First-principles data

| Crystal | Space group | Case | Functional | Result |
|---|---|---|---|---|
| Pb2SSe | - | isolated sheet, in-plane strain: +1%, biaxial | DFT-LDA | average nearest-neighbour interatomic distance 2.705 Å; out-of-plane distance between the outermost atoms 2.830 Å; minimum first-shell coordination distance d_min of S 2.644 Å; d_max from S to its first coordination shell 2.960 Å |
| AlW2C | P6_3/mmc | constrained to the V2AlC lattice | r2SCAN meta-GGA | average nearest-neighbour interatomic distance 2.220 Å; mean distance between the tungsten site and the 3 closest atoms 2.086 Å |
| CrNbSi | P-62m | constrained to the NbCrGe lattice | DFT (PBEsol) | average nearest-neighbour interatomic distance 2.496 Å; mean distance between the silicon site and the 9 closest atoms 2.560 Å |
| RuCoB2 | P21/m | on the lattice of FeCoB2 | DFT (PBEsol) | average nearest-neighbour interatomic distance 1.943 Å; mean distance between the ruthenium site and the 7 closest atoms 2.115 Å |
| HfVO4 | R-3m | - | DFT (PBEsol) | average nearest-neighbour interatomic distance 2.067 Å; a 3.480 Å; lattice parameter c 16.71 Å; mean distance between the vanadium site and the 8 closest atoms 2.075 Å |
| In4GaSb5 | Imm2 | +1.2% shear strain between [010] and [100] | DFT (PBEsol) | average nearest-neighbour interatomic distance 2.754 Å; minimum first-shell coordination distance d_min of Ga 2.656 Å; d_max from Ga to its first coordination shell 2.703 Å |
| lanthanum zirconate pyrochlore | - | -2.4% axial strain along [001] at fixed cross-section | DFT (PBEsol) | average nearest-neighbour interatomic distance 2.144 Å; minimum first-shell coordination distance d_min of O 2.082 Å; d_max from O to its first coordination shell 2.307 Å |
| Ag3PO4 | C2/c | +2% biaxial strain in the (010) plane, other dimensions held | DFT (PBE) | average nearest-neighbour interatomic distance 1.829 Å; minimum first-shell coordination distance d_min of P 1.560 Å; d_max from P to its first coordination shell 1.581 Å |
| O3-potassium chromium disulfide | - | -3.6% equibiaxial strain in (0001), other strain components zero | r2SCAN meta-GGA | average nearest-neighbour interatomic distance 2.562 Å; minimum first-shell coordination distance d_min of K 3.033 Å; d_max from K to its first coordination shell 3.033 Å |
| SnAg2BaS4 | I222 | +6.75% shear, axes [100] and [010] | DFT (PBE) | average nearest-neighbour interatomic distance 2.536 Å; minimum first-shell coordination distance d_min of S 2.421 Å; d_max from S to its first coordination shell 2.482 Å |
| SnPd3 | Pm-3m | constrained to the Ti3Sn lattice | DFT (PBEsol) | average nearest-neighbour interatomic distance 2.907 Å; mean distance between the palladium site and the 12 closest atoms 2.907 Å |
| lanthanum niobate | C2/c | constrained to the YNbO4 lattice | DFT (PBE) | average nearest-neighbour interatomic distance 1.955 Å; mean distance between the lanthanum site and the 8 closest atoms 2.410 Å |
| TiSiC2 | P6_3mc | +1.6% axial strain along [0001] at fixed cross-section | DFT (PBEsol) | average nearest-neighbour interatomic distance 1.927 Å; minimum first-shell coordination distance d_min of C 1.894 Å; d_max from C to its first coordination shell 2.122 Å |
| SnSe2 | - | sheet, +1.2% biaxial strain in its plane | DFT (PBE) | average nearest-neighbour interatomic distance 2.759 Å; out-of-plane distance between the outermost atoms 3.163 Å; minimum first-shell coordination distance d_min of Se 2.759 Å; d_max from Se to its first coordination shell 2.759 Å |
| ZrSnSi2O8 | I-4m2 | constrained to the SnGeSi2O8 lattice | DFT (PBEsol) | average nearest-neighbour interatomic distance 1.677 Å; mean distance between the zirconium site and the 4 closest atoms 2.011 Å |
| Ga6InAlP2As6 | Cm | +0.75% shear, axes [100] and [010] | DFT-LDA | average nearest-neighbour interatomic distance 2.401 Å; minimum first-shell coordination distance d_min of Al 2.389 Å; d_max from Al to its first coordination shell 2.451 Å |